Calculated properties

When LaInGaH [P-6m2] is calculated with r²SCAN, the magnetization M is 0.0 μ_B/atom.
When wurtzite MgTe [P63mc, hexagonal] is calculated with HSE, the theoretical energy band gap is 3.4 eV. Experimentally, it has a band gap of 3.49 eV (β, wurtzite, direct).
We ran r²SCAN on orthorhombic Rb2AgNbS4 [Fddd, orthorhombic] and found that its heat of formation is -1.2 eV per atom.
When hexagonal LiLaMnTe3 [P6322, hexagonal] is calculated with r²SCAN, the heat of formation is -1.2 eV per atom.
When tetragonal Rh2CoGe [I4/mmm, tetragonal] is calculated with r²SCAN, the theoretical energy band gap is 0.0 eV.
We ran r²SCAN on cubic Ac2CdO4 [Fd-3m, cubic] (no spin) and found that its theoretical minimum direct band gap is 2.02 eV.
We ran r²SCAN on orthorhombic Mn2Fe2AlB4 [Immm, orthorhombic] and found that its heat of formation is -0.4 eV per atom.
We ran GGA-PBE on monoclinic SiOI2 [P21, monoclinic] and found that its magnetization M is 0.0 μ_B/atom.
We ran r²SCAN on monoclinic K3Ca(PO4)2 [C2/m, monoclinic] and found that its heat of formation is -2.5 eV per atom.
We ran r²SCAN on monoclinic AlThF7 [P21, monoclinic] and found that its magnetization M is 0.0 μ_B/atom.
When hexagonal BaRhSn [P63/mmc, hexagonal] is calculated with r²SCAN, the heat of formation is -0.5 eV per atom.
When hexagonal Ni6PdPt [P-6m2, hexagonal] is calculated with GGA-PBE, the average volume per atom is 12 Å³/atom.
When B1 LaTe is calculated with r²SCAN, the lowest zone-center optical phonon frequency is 148 1/cm and the maximum phonon frequency ω_max at the Gamma point (no NAC) is 148 1/cm.
We ran PBEsol, at 300 K with vibrations on tetragonal K6Po2Te [I4/mmm, tetragonal] and found that its PBEsol volume at room temperature including vibrational effects is 47.43 Å³/atom.
We ran HSE on rhombohedral RbLuSe2 [R-3m, rhombohedral] and found that its theoretical minimum direct band gap is 3.54 eV.
We ran r²SCAN on monoclinic ScNbO4 [Pc, monoclinic] and found that its heat of formation is -3.3 eV per atom.